DFT (PBEsol) gives LaIrSiN (P4/nmm, tetragonal) (remark: without LO-TO splitting) a highest-frequency Γ mode without LO–TO splitting of 807 1/cm.

DFT (PBEsol) gives Rb2KTlI4 (P2/m, monoclinic) a minimum optical phonon frequency ω_min at the Γ point (imaginary modes negative) of 20.96 1/cm.

r2SCAN meta-GGA gives InAl2P3 (I-4m2, tetragonal) (+2% [001] uniaxial strain) a minimum optical phonon frequency ω_min at the Γ point (imaginary modes negative) of 92.05 1/cm, a directionally averaged lattice thermal conductivity κL at 300 K of 34.63 W m⁻¹ K⁻¹, a lattice thermal conductivity perpendicular to the c axis at 300 K of 40.46 W m⁻¹ K⁻¹ and a lattice thermal conductivity (κxx + κyy + κzz)/3 at 300 K with one isotope per element of 34.71 W m⁻¹ K⁻¹.

DFT (PBEsol) gives Ca2CdSi (Fm-3m, cubic) an enthalpy of formation of -0.39 eV/atom.

r2SCAN meta-GGA gives hafnium diselenide (HfSe2) (Pca21, orthorhombic) a minimum optical phonon frequency ω_min at the Γ point (imaginary modes negative) of 60.93 1/cm.

DFT (PBEsol) predicts that SrMg2Ti2O7 (Imm2) (at 8 GPa) (remark: without LO-TO splitting) has a highest-frequency Γ mode without LO–TO splitting of 822 1/cm.

r2SCAN+SOC predicts that ordered CdSe0.5Te0.5 (I-42d, tetragonal) (at 2 gigapascals) has a mean atomic volume of 30.6 Å^3/atom.

SCAN predicts that Pd2In3 (P-3m1, trigonal) has a computed band gap of 0.00 eV.